DFT results

H interstitial near the amorphous Al2O3/amorphous SiO2 interface, depth of 0.3 Å in amorphous SiO2 from interface 2, 1 O neighbor(s) in charge state +1, 1 Al neighbor(s) in charge state -1 by r²SCAN (remark: one site in one model; a metastable level in HSE06; the H stays a proton, with its electrons on the stack's own atoms; the same calculation in HSE06 missed its lab check) => Et − Ev (+1/0), a-Al2O3 4.28 eV, Et − Ev (0/-1), a-Al2O3 1.78 eV